Simulation summary

Crystal	Symmetry	Functional	Average bond length from Ta to its 16 closest atoms [angstrom]	Average bond length from Nb to its 16 closest atoms [angstrom]
Sc2TaNbRu4Si4	Pm	r2SCAN meta-GGA	3.014	3.020